First-principles data

formula  system  functional  remark  result
clean (10-10) surface of wurtzite ZnO  N atom (in C2H6N; bonded to 2 C, and to 2 Zn of the surface; one of 2 alike) of the adsorbed product of the step Hf(NMe2)3* → Hf(NMe2)2* + NMe2* (earlier: Hf(NMe2)4 dissociates at its bond to NMe2), areal coverage of 0.75 per square nanometer  HSE06 ΔSCF on r2SCAN+rVV10 geometries  its lab check passed, but had no case like this; the product may have lower forms  N 1s core ionization energy (relative to the vacuum level of the surface with no adsorbate, calibrated using one experimental peak) 403.61 eV
α-cristobalite SiO2(101) with 4.9 single silanols per nm²  N atom (in C10H31N5Ta; bonded to 2 C and Ta; one of 4 alike) of reacted Ta(NMe2)5 (turned into C10H31N5Ta (with H from the slab, on O)), coverage 0.61 per nm²  PBEsol ΔSCF on r2SCAN+rVV10 geometries  its lab check passed, but had no case like this; other products may be lower  N 1s core ionization energy (relative to the vacuum level of the surface with no adsorbate, calibrated using one experimental peak) 403.36 eV
Ru(0001) with a quarter monolayer of atomic oxygen adsorbed at hcp hollows in a (2×2) arrangement  N atom (in C6H18HfN3; bonded to 2 C and Hf, and to Ru of the surface) of the adsorbed product of the step Hf(NMe2)4 → Hf(NMe2)3* + NMe2*, areal coverage of 0.99 per square nanometer  RPBE ΔSCF on r2SCAN+rVV10 geometries  its lab check passed, but had no case like this; the product may have lower forms  N 1s BE (vs. EF, one-point calibration to experiment) 398.25 eV
Mo(110) surface with a 1/2 ML (2×1) oxygen overlayer in threefold sites  N atom (in C2H6N; bonded to 2 C, and to 2 Mo of the surface) of reacted Hf(NMe2)4 (split into C6H18HfN3 (on Mo and O) and C2H6N (on Mo)), areal coverage of 0.89 per square nanometer  r2SCAN ΔSCF on r2SCAN+rVV10 geometries  its lab check passed, but had no case like this; other products may be lower  N 1s BE (vs. EF, one-point calibration to experiment) 398.22 eV
adsorbate-free CoSi2(111) cut to expose an intact Si-Co-Si sandwich layer  N atom (bonded to O, and to 2 Si and Co of the surface) of intact adsorbed NO, areal coverage of 0.91 per square nanometer  r2SCAN ΔSCF on r2SCAN+rVV10 geometries  its lab check passed, but had no case like this  N 1s BE (vs. EF, one-point calibration to experiment) 398.93 eV
NH2/NH-terminated β-Si3N4(0001) with 6.0 NH2 nm⁻² and 6.0 NH nm⁻²  surface N atom (bonded to 2 H and Si, and to W of the adsorbate; donating 2 H bonds to N; 0.1 Å below the adsorbate-free surface's top heavy atom) beside intact adsorbed WF6, areal coverage of 0.67 per square nanometer  PBEsol ΔSCF on r2SCAN+rVV10 geometries  its lab check passed, but had no case like this  N 1s core ionization energy (relative to the vacuum level of the surface with no adsorbate, calibrated using one experimental peak) 402.81 eV; N 1s CLS relative to the substrate component 2.26 eV
a-HfO2/a-SiO2 between TiN(001) electrodes with 1.7 extra O atoms per nm²  N atom (bonded to 5 Ti at 2.07 to 2.19 Å and 1 La at 2.85 Å; bonded to the added La; in the electrode's outer plane against the amorphous HfO2) at La on Hf's site (2.9 Å into the amorphous HfO2 from the electrode's outer plane) in a stack  LAK ΔSCF on r2SCAN geometries  atoms' shifts narrowly missed their lab check; one small model of the interface; includes a wider rearrangement of the stack  N 1s BE (vs. EF, calibrated to one measured line) 396.70 eV; N 1s core-level shift relative to the mean binding energy inside the defect-free electrode -0.41 eV
bare, unpassivated (-111) surface of the monoclinic polymorph of ZrO2  N atom (in H6NSi2; bonded to 2 Si, and to Zr of the surface) of reacted trisilylamine (split into SiH3 (on O) and H6NSi2 (on Zr)), areal coverage of 0.75 per square nanometer  r2SCAN ΔSCF on r2SCAN+rVV10 geometries  its lab check passed, but had no case like this; other products may be lower  N 1s core ionization energy (relative to the vacuum level of the surface with no adsorbate, calibrated using one experimental peak) 401.69 eV
bare C54-phase TiSi2(001)  N atom (bonded to H and 2 C, and to Ti of the surface) of intact adsorbed pyrrole, areal coverage of 0.64 per square nanometer  r2SCAN ΔSCF on r2SCAN+rVV10 geometries  its lab check passed, but had no case like this; the thin slab distorts; the surface is metastable, as it has a lower form  N 1s BE (vs. EF, one-point calibration to experiment) 400.17 eV
bare cubic TaN(100), distorted  N atom (in N2; bonded to N, and to Ta of the surface) of reacted N2O (split into N2 (on Ta) and O (on Ta)), coverage 0.65 per nm²  r2SCAN ΔSCF on r2SCAN+rVV10 geometries  its lab check passed, but had no case like this; the thin slab distorts; the surface is metastable, as it has a lower form; the slab is probably too thin, so it may be 0.4 eV off; other products may be lower  N 1s BE (vs. EF, one-point calibration to experiment) 400.21 eV; N 1s CLS relative to the substrate component 1.79 eV; N 1s CLS in the initial-state approximation, relative to the substrate peak 1.78 eV; final-state (screening) contribution to the N 1s binding energy shift from the substrate line 0.01 eV
gaseous tricarbonyl(nitrosyl)cobalt (Co(CO)3(NO))  N atom (bonded to O and Co), isolated molecule  HSE06 ΔSCF on r2SCAN+rVV10 geometries  -  N 1s CEBE (vs. vacuum, calibrated to one measured line) 408.67 eV; N 1s chemical shift referenced to the nitrogen atom bonded to 3 H in the free NH3 molecule 3.15 eV
clean NiAl(110) surface  N atom (in C6H18N3Si; bonded to 2 C and Si, and to Al of the surface; one of 2 alike) of reacted SiH(NMe2)3 (split into C6H18N3Si (on Al and Ni) and H (on Ni)), areal coverage of 1.08 per square nanometer  PBEsol ΔSCF on r2SCAN+rVV10 geometries  its lab check passed, but had no case like this; other products may be lower; the hole is probably overscreened in this small cell  N 1s BE (vs. EF, one-point calibration to experiment) 399.42 eV